OSG network (SiCOH) of composition Si<sub>32</sub>C<sub>16</sub>O<sub>48</sub>H<sub>32</sub> whose bridging units are 25% CH<sub>2</sub>, reaction Si-O + HBr → Si-Br + H-O of one molecule with one Si-O bond, attack on Si bonded to 4 O, cleaving one 1.62 Å bond to O that bridges 2 Si at 131°, site chosen for low product energy by PBE0-D3(BJ) on r2SCAN+rVV10 geometries (remark: the glass is a bond-switching model) → computed Γ-point band gap of the cell before the molecule is introduced 7.13 eV, computed zone-centre energy gap of the cell before the neighbouring molecule reacts 7.20 eV, computed cell bandgap at the Γ point after the reaction 7.13 eV
amorphous phase of HfO<sub>2</sub>, reaction Hf-O + HF → Hf-F + H-O of one molecule with one Hf-O bond, one representative bond of length 2.17 Å between the attacked Hf (bound to 7 O) and the departing O (bound to 4 Hf, at 101°, 106° and 130° to the bond) by PBE0-D3(BJ) on r2SCAN+rVV10 geometries (remark: a learned potential made the glass; the molecule splits at another bond first; the attacked bond doesn't fully break) → computed cell bandgap at the Γ point after the reaction 6.16 eV
a-SiCN:H with 39 at.% H (modeled as Si<sub>36</sub>N<sub>22</sub>C<sub>28</sub>H<sub>54</sub>), reaction Si-CH3 + NH3 → Si-NH2 + CH4 of one molecule with one Si-CH3 bond, a single 1.85 Å bond, picked for its low product energy, between the attacked Si (bound to 2 N, 2 C) and the leaving C (bound to 3 H, 1 Si, angles to the bond 108°, 110°, 114°) by PBE0-D3(BJ) on r2SCAN+rVV10 geometries (remark: the glass is a bond-switching model) → computed Γ-point band gap of the cell before the molecule is introduced 5.67 eV, computed zone-centre energy gap of the cell before the neighbouring molecule reacts 5.70 eV, computed transition-state band gap at Γ 5.43 eV, computed cell bandgap at the Γ point after the reaction 5.60 eV
Si<sub>32</sub>P<sub>4</sub>O<sub>74</sub> model of phosphosilicate glass with one phosphorus atom per eight silicon atoms, reaction Si-O + HF → Si-F + H-O of one molecule with one Si-O bond, breaking one 1.6 Å bond, chosen for its low saddle-point energy, between an attacked Si with 4 O ligands and a leaving O linking 2 Si at an angle of 147° by PBE0-D3(BJ) on r2SCAN+rVV10 geometries (remark: the glass is a bond-switching model) → computed Γ-point band gap of the cell before the molecule is introduced 7.85 eV
amorphous HfSiO4, reaction Si-O + H2O → Si-OH + H-O of one molecule with one Si-O bond, at one 1.65 Å bond picked for a low transition state, with the attacked Si bonded to 4 O, and the leaving O to 1 Si and 2 Hf at angles of 102° and 127° to the bond by PBE0-D3(BJ) on r2SCAN+rVV10 geometries (remark: a learned potential made the glass) → computed Γ-point band gap of the cell before the molecule is introduced 6.72 eV, computed zone-centre energy gap of the cell before the neighbouring molecule reacts 6.90 eV
organosilicate glass (SiCOH) with CH3/Si = 1/3 (Si<sub>30</sub>C<sub>10</sub>O<sub>55</sub>H<sub>30</sub> model), reaction Si-O + H2O → Si-OH + H-O of one molecule with one Si-O bond, for a single site chosen for its low-energy product, bond length 1.63 Å, the Si under attack bound to 3 O and 1 C and the departing O to 2 Si at 151° to that bond by PBE0-D3(BJ) on r2SCAN+rVV10 geometries (remark: the glass is a bond-switching model) → computed Γ-point band gap of the cell before the molecule is introduced 8.00 eV, computed zone-centre energy gap of the cell before the neighbouring molecule reacts 7.61 eV, computed transition-state band gap at Γ 7.38 eV, computed cell bandgap at the Γ point after the reaction 7.93 eV
amorphous phase of Y<sub>2</sub>Si<sub>2</sub>O<sub>7</sub>, reaction Y-O + HF → Y-F + H-O of one molecule with one Y-O bond, at one representative 2.22 Å Y–O bond, attacked Y coordinated by 7 O, leaving O by 1 Si and 2 Y at 100° and 131° to that bond by r2SCAN+rVV10 (remark: a learned potential made the glass; the molecule falls apart with no barrier; the attacked bond doesn't fully break) → computed cell bandgap at the Γ point after the reaction 4.67 eV
amorphous phase of Hf<sub>2</sub>Si<sub>2</sub>O<sub>5</sub>N<sub>2</sub>, reaction Si-N + NH3 → Si-NH2 + H-N of one molecule with one Si-N bond, one typical site, r(Si–N) = 1.69 Å, CN of attacked Si = 2 O + 2 N, CN of leaving N = 3 Si, θ(Si–N–Si) = 120°, 151° from the reacting bond by PBE0-D3(BJ) on r2SCAN+rVV10 geometries (remark: a learned potential made the glass; the attacked bond doesn't fully break) → computed transition-state band gap at Γ 4.39 eV, computed cell bandgap at the Γ point after the reaction 4.92 eV
OSG (SiCOH) with two methyl groups per three Si atoms (modeled as Si<sub>27</sub>C<sub>18</sub>O<sub>45</sub>H<sub>54</sub>), reaction Si-O + HCl → Si-Cl + H-O of one molecule with one Si-O bond, for a single site chosen for its low-energy product, bond length 1.64 Å, the Si under attack bound to 3 O and 1 C and the departing O to 2 Si at 140° to that bond by PBE0-D3(BJ) on r2SCAN+rVV10 geometries (remark: the glass is a bond-switching model) → computed Γ-point band gap of the cell before the molecule is introduced 7.88 eV, computed zone-centre energy gap of the cell before the neighbouring molecule reacts 7.92 eV, computed transition-state band gap at Γ 7.29 eV, computed cell bandgap at the Γ point after the reaction 8.00 eV
amorphous phase of ZrSiO<sub>4</sub>, reaction Si-O + H2O → Si-OH + H-O of one molecule with one Si-O bond, for one 1.64 Å Si–O bond chosen for a low-energy transition state, attacked Si bonded to 4 O, leaving O bonded to 1 Si and 2 Zr at 100° and 137° to that bond by PBE0-D3(BJ) on r2SCAN+rVV10 geometries (remark: a learned potential made the glass; the attacked bond doesn't fully break) → computed cell bandgap at the Γ point after the reaction 6.23 eV
hydrogenated amorphous silicon carbide (a-SiC:H, 42 at.% H, Si<sub>40</sub>C<sub>44</sub>H<sub>60</sub> cell), reaction Si-C + H2O → Si-OH + H-C of one molecule with one Si-C bond, at one 1.92 Å Si–C bond selected for a low transition-state energy, attacked Si coordinated by 1 H and 3 C, leaving C by 4 Si at 82°, 110° and 130° to that bond by PBE0-D3(BJ) on r2SCAN+rVV10 geometries (remark: the glass is a bond-switching model) → computed Γ-point band gap of the cell before the molecule is introduced 4.47 eV, computed zone-centre energy gap of the cell before the neighbouring molecule reacts 4.45 eV, computed transition-state band gap at Γ 4.43 eV, computed cell bandgap at the Γ point after the reaction 4.50 eV
amorphous phase of In<sub>2</sub>O<sub>3</sub>, reaction In-O + H2O → In-OH + H-O of one molecule with one In-O bond, one representative bond of length 2.19 Å between the attacked In (bound to 6 O) and the departing O (bound to 4 In, at 98°, 106° and 108° to the bond) by PBE0-D3(BJ) on r2SCAN+rVV10 geometries (remark: a learned potential made the glass) → computed Γ-point band gap of the cell before the molecule is introduced 2.93 eV
amorphous phase of CaMgSi<sub>2</sub>O<sub>6</sub>, reaction Si-O + H2O → Si-OH + H-O of one molecule with one Si-O bond, one bond selected for low product energy, r = 1.91 Å, CN(attacked Si) = 5 O, CN(leaving O) = 2 Si + 1 Mg, angles to the bond at the leaving atom 93° and 138° by PBE0-D3(BJ) on r2SCAN+rVV10 geometries (remark: a learned potential made the glass) → computed Γ-point band gap of the cell before the molecule is introduced 6.59 eV, computed zone-centre energy gap of the cell before the neighbouring molecule reacts 6.66 eV, computed cell bandgap at the Γ point after the reaction 6.25 eV
amorphous phase of Si<sub>2</sub>N<sub>2</sub>O, reaction Si-O + HF → Si-F + H-O of one molecule with one Si-O bond, scission of one 1.63 Å bond chosen for its low-lying transition state, with 3 O and 1 N around the attacked silicon and 2 Si subtending 122° at the leaving oxygen by r2SCAN+rVV10 (remark: a learned potential made the glass; the attacked bond doesn't fully break) → computed transition-state band gap at Γ 4.11 eV, computed cell bandgap at the Γ point after the reaction 4.09 eV
a-SiN:H with 20 at.% H (Si<sub>44</sub>N<sub>62</sub>H<sub>26</sub> model), reaction Si-N + HF → Si-F + H-N of one molecule with one Si-N bond, at one 1.79 Å bond picked for a low transition state, with the attacked Si bonded to 1 H and 3 N, and the leaving N to 1 H and 2 Si at angles of 109° and 136° to the bond by PBE0-D3(BJ) on r2SCAN+rVV10 geometries (remark: the glass is a bond-switching model) → computed Γ-point band gap of the cell before the molecule is introduced 6.19 eV
amorphous SiO2 of ordinary density, built by bond switching, reaction Si-O + NH3 → Si-NH2 + H-O of one molecule with one Si-O bond, at one 1.63 Å bond picked for a low transition state, with the attacked Si bonded to 4 O, and the leaving O to 2 Si at an angle of 133° to the bond by PBE0-D3(BJ) on r2SCAN+rVV10 geometries (remark: the glass is a bond-switching model) → computed Γ-point band gap of the cell before the molecule is introduced 8.31 eV, computed zone-centre energy gap of the cell before the neighbouring molecule reacts 7.87 eV, computed transition-state band gap at Γ 7.17 eV, computed cell bandgap at the Γ point after the reaction 7.01 eV